DFT results

Compound & Space group & Case & Theory & Remark & Result \\
\hline
Cl1 H1 Tl1 & I4/mmm & - & MN15-L & doubtful & electron band mass 1.43 m0 \\
Cd1 Ga2 O6 Si1 & P$\bar{3}$m1 & - & TASK & - & electron band mass 0.35 m0 \\
Ba2OsBiO6 & R-3 & at 3 GPa & HISS & not the ground state & max. atomic spin moment m$_{s}$ 1.756 μB \\
Bi1 S1 Te1 & C2/m & - & LDA & without LO-TO splitting & top zone-centre optical mode 192 1/cm \\